Simulation summary

Within r2SCAN meta-GGA, Mo5 V4 in C2/m is found to have a volume of 14.5 Å³ per atom.
Within r2SCAN+rVV10, C$_{10}$H$_{11}$NO$_4$ in P$\bar{1}$ is found to have a field gradient Vzz (N) of -2.51 ×10²¹ V/m², a field gradient's asymmetry (N) of 0.03, a quadrupole coupling size (N) of 1.24 MHz and a highest NQR line (N) of 0.941 MHz.
Y8P3S4 in C2/m was studied in r2SCAN meta-GGA, where its interband ε2 (3 eV) equals 4.6 and its interband ε2 (5 eV) equals 5.7.
Pa1 Pd1 S3 in P2$_1$/c was studied in r2SCAN meta-GGA, where its computed band gap equals 0.15 eV.
Hf1 Mg1 Zr4 in P2$_1$/m was studied in r2SCAN meta-GGA, where its states at the Fermi level per eV per atom of its element (Hf 5d) equals 0.97 and its states at the Fermi level per eV per atom of its element (Zr 4d) equals 1.11.
Within r2SCAN+rVV10, C$_{11}$H$_{10}$AgF$_3$N$_6$O$_3$S in P$\bar{1}$ is found to have an energy above hull of 347 meV/atom, a cohesive energy of 4.71 eV/atom and a density of 2.20 g/cm³.
Eu3 Ge4 Ir4 in I$\bar{4}$3m was studied in r2SCAN meta-GGA, where its states at the Fermi level equals 0.76 per eV per atom.
Within r2SCAN meta-GGA, La8RhAg2 in C2/m is found to have a states at the Fermi level per eV per atom of its element (La 5d) of 1.12, a states at the Fermi level per eV per atom of its element (La 4f) of 0.12, a states at the Fermi level per eV per atom of its element (Rh 4d) of 0.27 and a states at the Fermi level per eV per atom of its element (Ag 4d) of 0.071.
F7 Sm1 Zr1 in P2$_1$ was studied in r2SCAN meta-GGA, where its elastic constant (C46) equals 2.8 GPa.
Pd(PO4)(OH) in P-1 was studied in HSE06 hybrid DFT, where its computed least direct gap equals 2.43 eV and its computed band gap with spin-orbit coupling equals 2.43 eV.
Au1 La3 N1 in Ima2 was studied in r2SCAN+rVV10, where its permittivity at 633 nm (ε1) equals -1.7 and its permittivity at 633 nm (ε2) equals 15.
Within r2SCAN meta-GGA, Cs2 O13 P4 Ru1 in P$\bar{1}$ is found to have a nearest neighbours (P–O) of 1.47 Å, a nearest neighbours (Ru–O) of 1.94 Å and a nearest neighbours (Cs–O) of 2.97 Å.
Cs2TlIrCl6 in Fm-3m was studied in r2SCAN+rVV10, where its field gradient Vzz (Cs) equals 0.00 ×10²¹ V/m², its field gradient Vzz (Tl) equals 0.00 ×10²¹ V/m², its field gradient Vzz (Ir) equals 0.00 ×10²¹ V/m², its field gradient Vzz (Cl) equals 19.7 ×10²¹ V/m², its field gradient's asymmetry (Cl) equals 0.00 and its quadrupole coupling size (Cl) equals 38.9 MHz.
Within r2SCAN meta-GGA, Mg2HfPt9 in P4/mmm is found to have a volume of 15.4 Å³ per atom.
Within r2SCAN+rVV10, Zn(NO$_3$)$_2$·2H$_2$O in P2$_1$/c is found to have an energy of formation of -0.83 eV per atom. Experiment gives it a formation enthalpy of -264.94 kcal/mol for Zn(NO3)2(H2O)2 (298 K).
Within r2SCAN meta-GGA, Ni1 Pt3 in Imm2 is found to have a nearest neighbours (Ni–Pt) of 2.67 Å and a nearest neighbours (Pt–Pt) of 2.71 Å.